Simulation summary

Ga2AlTe3 (space group #12) by r²SCAN+D3(BJ) → volume 30.8 Å³ per atom
BiSb5Se6Te3 (space group #8) by MACE-MPA-0+D3(BJ) (machine-learned potential) → volume 28.3 Å³ per atom